Computed values

At the HSE06 level, neutral Ir on the Rh site in tetragonal Ir3Rh [P4/mmm] (32-atom host supercell) shows a density of states within about 0.4 eV of the Fermi level of 0.747 states/eV per atom.
According to MS1, Pd-site Ge in delta-Pd2Al3 (Ge doping level: 5.56%) has a density of states within about 0.4 eV of the Fermi level of 0.217 states/eV per atom.
According to HSE06, a neutral Ta interstitial in orthorhombic TaNiTe2 [Pmna] (32-atom host supercell) has a density of states within about 0.4 eV of the Fermi level of 0.302 states/eV per atom.
According to PBEsol, tetragonal UFe4Sn2 [P42/mnm] (remark: doubtful) has a density of states within about 0.4 eV of the Fermi level of 1.244 states/eV per atom, a spin polarisation near the Fermi level of -42.45 % and a largest spin moment on one atom of 2.004 μB.
According to r²SCAN, Sc4SiAsS2 [P2/m] has a density of states within about 0.4 eV of the Fermi level of 0.269 states/eV per atom.
According to HSE06, Cr-site Co in L12 CrPt3 (1 in every 8 substituted) has a density of states within about 0.4 eV of the Fermi level of 0.766 states/eV per atom, a spin polarisation near the Fermi level of 22.33 % and a largest spin moment on one atom of 3.444 μB.
At the HISS level, Bi-site Mo in monoclinic La4GeBiTe2 [P2/m] (1 in every 4 substituted) shows a density of states within about 0.4 eV of the Fermi level of 0.156 states/eV per atom.
At the optB88-vdW level, rhombohedral Sc4Pt2AgZn [R-3m] shows a density of states within about 0.4 eV of the Fermi level of 0.706 states/eV per atom.